## amorphous 1:1:4 indium-gallium-zinc oxide, H atom (neighbours Zn at 1.67 Å (which has 4 O), Zn at 1.79 Å (4 O), Zn at 2.04 Å (4 O); nearest O at 2.36 and 2.39 Å) at an O vacancy holding one H (charge -1; as H on metal; the missing O was bonded to 1 In and 3 Zn; nearest metals Ga at 1.5 Å, In at 1.8 Å, Zn at 2.5 Å, Zn at 2.6 Å and Zn at 3.3 Å)
HSE06 on r²SCAN geometries results
remark: such values missed their lab check, which had only other elements; a learned potential made the glass; metals trap two of the electrons, and in HSE06 such forms are almost never as stable as charge +1
C_Q (e²qQ/h) of ²H: 0.054 MHz
asymmetry parameter η of the electric field gradient tensor: 0.38

## amorphous 3:1:2 indium-gallium-zinc oxide, Ga atom (bonded to 5 O at 1.90 to 2.14 Å), defect-free, quenched sample 5
r²SCAN with semicore states results
remark: such values missed their lab check; a learned potential made the glass
gallium-71 quadrupolar coupling C_Q: 35.4 MHz

## anatase TiO2 with 1 In for Ti and 1 F for O in 8 formula units, lowest arrangement found, stress-free, space group Cmm2, the ideal anatase cell's axes a ≤ b
DFT (PBEsol) results
remark: not checked against measurements
lattice parameter along the a axis: 3.780 Å
lattice constant b: 3.791 Å
c-axis length: 9.957 Å
cell volume per formula unit: 35.67 Å³

## ferroelectric orthorhombic ZrO2, Cl dopant on an O site, on the 4a site with 3 Zr + 1 O neighbours at a mean 2.23 Å, with the pure elements as reservoirs
rev-vdW-DF2 with HSE06 band edges results
remark: not converged with the cell's size; not checked against measurements
formation energy with the Fermi level at midgap: 3.45 eV
ground-state defect charge for EF − EV = Eg/2: 1 e

## β-Si3N4, H in an interstitial position adjacent to O in an interstitial position, net spin 1 μB at charge 0 and 0 μB at charge -1, in a metastable form at charge 0
r2SCAN meta-GGA results
remark: one charge is never the lowest (negative U); such energies were too low in their lab check
vertical optical emission energy, conduction band to defect, charge 0 before capture: 3.13 eV
vertical photoionization energy for hole emission from charge state 0: 1.86 eV

## the gas-phase abstraction Ru(cymene)(chd) + OH → Ru(cyclo[C(CH(CH3)2)CHCHC(CH2)CHCH])(chd) + H2O, chd: 1,3-cyclohexadiene, cymene: p-cymene
PW6B95-D3(BJ)//ωB97X-D3(BJ) results
remark: the same calculation in ωB97M-V missed its lab check on transition metals' reaction enthalpies
298 K reaction enthalpy: -113.6 kJ/mol

## gaseous Co(tmeda)ClI, tmeda: tetramethylethylenediamine
ωB97X-D3(BJ) results
total dipole moment: 9.30 D

## single adsorbed Ru atom at a B step on Ru(0001) with a triangular microfacet and an ordered Ge in every third edge site
DFT (PBEsol) results
remark: the same calculation in r2SCAN+rVV10 missed its lab check on metal adatoms; functionals disagree on its spin; the added element's arrangement is assumed; one such structure, met by chance
E_ads (free-atom reference) after it has entered or rearranged the surface: -7.432 eV

## monoclinic HfO2(-111) hydroxylated to 2.3 bridged and 2.3 terminal OH groups/nm², O atom (in C6H18HfN3O3; bonded to H and O; donating an H bond to O) of the adsorbed product of the step O-Hf(NMe2)3* + O3 → O-Hf(NMe2)2(NMeCH2-OOOH)* (earlier: Hf(NMe2)4 binds at O-H and loses NMe2 as HNMe2), coverage 0.76 per nm²
HSE06 ΔSCF on r²SCAN+rVV10 geometries results
remark: its lab check passed, but had no case like this; the product may have lower forms; less sure, as electrons probably drifted into a level that the hole pulls down
O 1s binding energy (referenced to the vacuum level of the adsorbate-free surface, calibrated to one measured line): 538.81 eV
O 1s core-level shift with respect to the substrate line: 3.61 eV

## NiAl (space group Pm-3m), O-O pair (O off-centre on a vacant Ni site), CsCl type structure, 108-site supercell
RPBE on rescaled r²SCAN geometries results
remark: not checked against measurements; may include binding to the vacancy beside O; the two sharing one site, which wasn't tried, may be lower; the interaction reaches far, so further shells and periodic images may matter; only an order of magnitude, with no vibrational entropy
log₁₀ K_pair at 100 °C (dilute-limit equilibrium ratio of pair concentration to the product of isolated-solute concentrations, all per host atom): 15.5
log₁₀ K_pair at 400 °C (dilute-limit equilibrium ratio of pair concentration to the product of isolated-solute concentrations, all per host atom): 8.4

## dissociative electron attachment to gas-phase GeH(OH)3 yielding Ge(OH)3⁻ + H
B2GP-PLYP-D3(BJ)//ωB97X-D3(BJ) results
remark: not checked against measurements
thermochemical onset at 0 K: 1.00 eV

## gas-phase dissociative electron attachment e⁻ + GeMe3(NCO) → GeMe3⁻ + NCO
PBE0-D3(BJ)//ωB97X-D3(BJ) results
remark: not checked against measurements
thermochemical onset at 0 K: 3.38 eV

## α-cristobalite SiO2(101) with 4.9 single silanols per nm², C atom (in C2H8NSi; bonded to 3 H and C) of the adsorbed product of the step O-SiH2(NEt2)* → O-SiH2(NHEt)* + CH2=CH2 (earlier: SiH2(NEt2)2 binds at O-H and loses NEt2 as HNEt2), coverage 0.61 per nm²
PBEsol ΔSCF on r²SCAN+rVV10 geometries results
remark: its lab check passed, but had no case like this; the product may have lower forms
C 1s binding energy (referenced to the vacuum level of the adsorbate-free surface, calibrated to one measured line): 290.46 eV

## amorphous indium gallium zinc oxide (In:Ga:Zn = 10:1:1 in atomic ratio) with interstitial hydrogen, mean over samples, Fermi level at the conduction band minimum, against ½H2
HSE06 hybrid DFT results
remark: a learned potential made the glass; not checked against measurements
defect formation energy at the lowest-energy site, q = +1: -1.72 eV
formation energy E_f at the most favorable site for charge -1, with the -1 state restricted to the hydride: 0.77 eV

## LuPd2Sn (space group Fm-3m), r2SCAN structure
LAK + Boltzmann transport with a constant relaxation time results
remark: the same calculation in r2SCAN missed its lab check on Hall coefficients for a constant mean free path
ordinary RH (295 K, B → 0): 3.26 ×10⁻¹⁰ m³/C

## aqueous cleavage of the In-O bond of In(OH)2(H2O)-OIn(OH)2(H2O) (a cluster model of In2O3) by oxalic acid, 3 further explicit waters, etchant at 1 mol/L, a path on which the metal first binds the new group
LC-ωPBE-D3(BJ)/SMD//B3LYP-D4 results
remark: this method missed its lab check; rough, as its top isn't a saddle; the metal has fewer neighbors than in many solids, so may react far more easily than its film; the metal may hold too few waters; ωB97M-V's barriers on metals are below measured ones; forms with a further bridge, which can be much lower, were left out
Δ‡G at 25 °C (greatest increase from the reactants or any preceding local minimum): 55.2 kJ/mol
decadic logarithm of the Eyring–Polanyi rate per bond in s⁻¹ at 25 °C with etchant at 1 mol dm⁻³: 3.1